F1 O3 Sc1 Te1 in Pnna, antisite O on the F sublattice (O(F)), growth conditions giving the lowest defect formation energy
functional: r2SCAN with HSE06 band edges
remark: further charges may be stable
formation energy for EF in the middle of the band gap: 0.39 eV